Simulation summary

PBEsol on HSE06 geometries predicts that O on N's site next to Si on B's site in h-BN (space group P63/mmc) (at the measured lattice, charge -1, spin 1/2, about C1 symmetry, nucleus: B with 3 N at 1.42 to 1.46 Å, 2.58 Å from the atom with the most spin) (remark: this charge is never the stable one) has an isotropic hyperfine parameter a for ¹¹B of 7.37 MHz, a ¹¹B anisotropic hyperfine constant b (A∥ = a + 2b) of 0.63 MHz, a ¹¹B quadrupolar coupling constant CQ of 3.41 MHz and a Voronoi spin population of the atom of 0.012 electrons. ωB97M-V/C-PCM//B3LYP-D4 predicts that the aqueous cleavage of the Si-Si bond of SiH(OSiH3)(SiH3)-SiH3 (a cluster model of silicon's native oxide) by water (helped by NH3) (with 3 extra explicit water molecules and 1 M etchant, via an associative route) (remark: this method missed its lab check) has a relative Gibbs energy of the post-reaction complex (25 °C, separated reactants as zero) of -70.3 kJ/mol. CCSD(T)//ωB97X-D3(BJ) gives the gas-phase ion-pair formation e⁻ + SnCl3(NCO) → SnCl3⁺ + NCO⁻ + e⁻ (remark: not checked against measurements) a 0 K thermochemical threshold energy of 8.67 eV. optB88-vdW//rev-vdW-DF2 predicts that the surface reaction SiBr₃I_ads → SiBr₃_ads + I_ads on C54-type TiSi₂(131) terminated by both Si and Ti atoms (axis convention a < b < c) (remark: the same calculation in rev-vdW-DF2 missed its lab check; it probably has a faster way to split; no saddle, as the path falls straight to the products; the top lies below the separated reactants or products) has an energy of the highest point on the proposed path relative to the gas-phase reactant of -2.67 eV.